1. In₃GaAs₃Sb (Amm2): LDA heat of formation -0.15 eV/atom
2. calcium manganese iridium phosphide CaMnIrP₂ (I4̄m2): SevenNet-0 (machine-learned potential) heat of formation -0.84 eV/atom
3. cadmium mercury telluride CdHgTe₂ (P6̄m2), starting from the P6̄m2 structure: PBE+D3(BJ) (remark: doubtful: it relaxed to a cell whose proportions differ from the given one's by over 8%) heat of formation -0.08 eV/atom
4. In₂Ga₂As₃Sb (Pm): PET-MAD-S 1.6 (machine-learned potential) heat of formation -0.33 eV/atom